{"compound": "AlSb", "system": "point defect Be(Al), q = -1, defect density 1×10²⁰ cm⁻³, without phonon-carrier scattering", "method": "r2SCAN + T-matrix and Boltzmann transport", "remark": "this method missed its lab check on dopants that give free carriers; the defect's scattering is probably a little low", "loss of lattice thermal conductivity (LTC) at 300 K [%]": 25, "1/κ_defective − 1/κ_pristine at 300 K [m K/kW]": 5.4}
{"compound": "GaN(0001) with OH on three of every four top Ga atoms and H2O on the fourth, with adsorbed TiCl4", "system": "adsorbed without dissociation, 0.95/nm²", "method": "HSE06-D3//r2SCAN+rVV10", "remark": "not checked against measurements; partly dissociated, with a bond stretched by over 18%; the slab has an unscreened polarization field; the surface is metastable, as it has a lower form; a bond of the surface opens", "adsorption energy E_ads (negative = exothermic) [eV]": -1.60}
{"compound": "elementary step NH2NH* + * → NHNH* + H* on Cu(111)", "method": "harmonic transition-state theory on RPBE//rev-vdW-DF2", "decadic logarithm of the forward rate coefficient in s⁻¹ at 200 °C": 0.4, "decadic logarithm of the forward rate coefficient in s⁻¹ at 300 °C": 2.8, "decadic logarithm of the forward rate coefficient in s⁻¹ at 400 °C": 4.5, "lg(k_rev/s⁻¹) at 300 °C, site-normalised, unit coverages": 7.3}
{"compound": "the gas-phase abstraction Ru(cymene)(tmm) + H → Ru(cyclo[C(CH(CH2)(CH3))CHCHC(CH3)CHCH])(tmm) + H2", "system": "cymene: p-cymene, tmm: trimethylenemethane", "method": "ωB97M-V//ωB97X-D3(BJ)", "Eckart tunneling coefficient of the highest-lying transition state at 100 °C": 3.8, "Eckart tunneling coefficient of the highest-lying transition state at 200 °C": 2.2, "Eckart tunneling coefficient of the highest-lying transition state at 300 °C": 1.7, "Eckart tunneling coefficient of the highest-lying transition state at 400 °C": 1.5}
{"compound": "Lu vacancy on Al/Lu-terminated C15 Al2Lu(110)", "system": "most stable termination, unreconstructed", "method": "RPBE", "remark": "the same calculation in r2SCAN missed its lab check on pure metals' adatoms; this ideal face wouldn't be stable in equilibrium", "barrier height for migration along the [-110] direction [eV]": 0.87, "ΔE_f + ΔE_m for diffusive transport along [-110], stoichiometric crystal at 300 °C [eV]": 1.29}
{"compound": "anatase TiO2 with 3 Sc for Ti and 1 interstitial Sc in 16 formula units", "system": "lowest arrangement found, stress-free, space group P1, the ideal anatase cell's axes a ≤ b, single domain at 0 K and fixed strain", "method": "DFT-PBEsol", "remark": "the same calculation in r2SCAN+rVV10 missed its lab check; the cell is polar, so this may be a frozen ferroelectric's response", "isotropic average of the static dielectric tensor": 54.8, "a-axis static dielectric constant": 70.6, "b-axis static dielectric constant": 70.1, "c-axis static dielectric constant": 23.8}
{"compound": "HI adsorbed on Al-terminated θ-CuAl2(001)", "method": "RPBE//rev-vdW-DF2", "remark": "the same calculation in rev-vdW-DF2 missed its lab check; some starts fell apart, so it may be short-lived", "E_ads (negative if bound) [eV]": 0.00}
{"compound": "CH3NC(CH3)NC* + O* → CH2NC(CH3)NC* + OH* on Ru(10-15)", "method": "rev-vdW-DF2", "remark": "this method missed its lab check", "reaction barrier referenced to the separately adsorbed reactants [eV]": 1.50}